Simulation summary

Formula; Symmetry; Case; Theory; ⟨mh*⟩ (HSE06) [m_e]
Cd4 S1 Se1 Te2; I-4; carriers: holes; HSE06 with spin-orbit coupling where it matters, averaged at 300 K, over all directions; 0.66